Computed values

Mo1 O5 Zr1 [P-1, no. 2]; r²SCAN+rVV10; density 5.19 g/cm³; energy above competing phases 41 meV/atom
Fe4 N1 [I4/mmm, no. 139]; DFT-PBEsol; formation energy -0.07 eV per atom [measured: Fe4 N1 (γ' face-centred cubic, Pm-3m): formation enthalpy -2.6 kcal/mol, or -0.0225 eV/atom]
Hf1 Mo2 O6 [P2<sub>1</sub>/c, no. 14]; DFT (r2SCAN); formation energy -2.64 eV per atom
Mn5 Ta4 Zr1 [R-3m, no. 166]; DFT (r2SCAN); bulk modulus 231 GPa
RbAgFeF6 [Cccm]; r²SCAN+U; largest atomic moment 3.99 μB; magnetisation 0.00 T; lead of parallel spins over the best other order -118 meV per magnetic atom
Sb25 Se40 Ta1 [R3, no. 146]; r²SCAN+rVV10; formation energy -0.25 eV per atom
KSrNbVO6 [Fddd], (111) surface; DFT (r2SCAN); surface energy 0.88 J/m²
CrFeGe [P4/mmm]; DFT (r2SCAN); net magnetic moment 0.04 μB per atom
Cl9 Ga2 K1 Te6 [P1, no. 1], start: HSE06; GW (G0W0@HSE06); calculated band gap 3.19 eV
Ca10 O24 P6 S1 [P-3, no. 147]; DFT (r2SCAN); bulk modulus 90 GPa
Cu1 Ir1 O2 [P6<sub>3</sub>/mmc, no. 194]; DFT (r2SCAN); density 9.78 g/cm³; cohesive energy 4.74 eV/atom
Pr4Mn8GeSi3C4 [Pm]; DFT-PBEsol (remark: 4f moments left out; the magnetic order is undecided); net magnetic moment 0.02 μB per atom
Ca2YFeO5 [P63/mmc]; DFT (r2SCAN); density 4.18 g/cm³; cohesive energy 5.92 eV/atom
C2 Cl7 Cs9 N2 [Cm, no. 8]; DFT (r2SCAN); volume 32.7 Å³ per atom
TlFeTe2 [P21/c]; r²SCAN+rVV10; largest atomic moment 3.32 μB; magnetisation 0.00 T; lead of parallel spins over the best other order -290 meV per magnetic atom
Hg2 In1 Li1 S4 [I-42m, no. 121]; r²SCAN+rVV10; volume 24.0 Å³ per atom
Ti2 V1 [P-3m1, no. 164]; r²SCAN+D4; largest atomic moment 1.91 μB; magnetisation 0.00 T; size of the spin polarisation at Fermi level 0.00 %; lead of parallel spins over the best other order -59 meV per magnetic atom
ordered In<sub>0.4</sub>Al<sub>0.6</sub>N [P6<sub>3</sub>/mmc, no. 194]; DFT (r2SCAN); calculated band gap 1.79 eV
alpha-cristobalite GeO2 [P41212]; AFQMC on cohesion (against r²SCAN); correction by AFQMC to the cohesive energy 0.04 eV per atom
Ir2 O3 [P-1, no. 2]; DFT (r2SCAN); net magnetic moment 0.00 μB per atom
LiAsSe2 [Cc], (010) surface; DFT (r2SCAN); surface energy 0.19 J/m²
N2 Ti1 Y2 [Pnma, no. 62]; DFT (r2SCAN); formation energy -1.53 eV per atom
Ba2 Sb1 [I4/mmm, no. 139], (001) slab; r²SCAN+rVV10; surface energy 0.45 J/m²
N2 P2 Th3 [R-3m, no. 166]; DFT (r2SCAN); density 8.61 g/cm³; energy above competing phases -83 meV/atom; cohesive energy 6.74 eV/atom